DFT results

compound & space group & case & method & remark & result \\
\hline
magnesium cadmium zinc selenide Mg2Cd4ZnSe7 & R3m, no. 160 & neutral vacancy on the selenium sublattice (site 4 of 7), 42-atom simulation cell, with respect to the elemental phases & vdW-DF-C09 & doubtful: it includes the strain energy of another functional's geometry & formation energy 2.85 eV \\
Ga2Na2GeSe6 & Fdd2, no. 43 & neutral vacancy on the sodium sublattice, 44-atom simulation cell & PBEsol & - & cell spin magnetic moment 1 μ_B; max. atomic spin moment m_s 0.314 μ_B \\
Ca-La-Sn compound Ca3LaSn12 & P4/mmm, no. 123 & - & SOGGA & - & N(E) within ~0.4 eV of E_F 0.461 states/eV per atom \\
lanthanum ruthenium antimonide LaRu2Sb2 & I4/mmm, no. 139 & (101) facet, film thickness 8.2 Å & PBEsol & - & calculated band gap 0.00 eV \\
Au & Fm-3m & Ge substituting for Au, 1 in 27 & r2SCAN+SOC & doubtful & N(E) within ~0.4 eV of E_F 0.275 states/eV per atom \\
Rh-Pt compound Rh2Pt & Pnma, no. 62 & (100) facet, film thickness 8.1 Å & AM05 & - & WF 4.52 eV \\
Rh-Sn compound Rh8Sn & I4/mmm, no. 139 & (110) facet, film thickness 11.5 Å & PET-OMat-S (machine-learned potential) & - & specific surface energy 2.34 J m⁻² \\
copper indium antimonide CuIn6Sb2 & P-62m, no. 189 & (10-10) facet, film thickness 13.6 Å & PBEsol & - & N(E) within ~0.2 eV of E_F 0.474 states/eV per atom \\
zinc telluride ZnTe & P6_422, no. 181 & substitutional gallium impurity at the zinc site, 1 in every 12 substituted & LDA & doubtful & cell spin magnetic moment 0.024 μ_B; max. atomic spin moment m_s 0.005 μ_B \\
Ba2UNiO6 & Fm-3m & - & PBEsol & doubtful & calculated band gap 0.88 eV \\
Hg3AsS4Br & P6_3mc, no. 186 & substitutional copper impurity at the mercury site, 1 in every 12 substituted & PBEsol & - & ΔE_sub 0.79 eV \\
Mo3NbSe4Te4 & P3m1, no. 156 & - & r2SCAN & - & N(E) within ~0.4 eV of E_F 0.310 states/eV per atom \\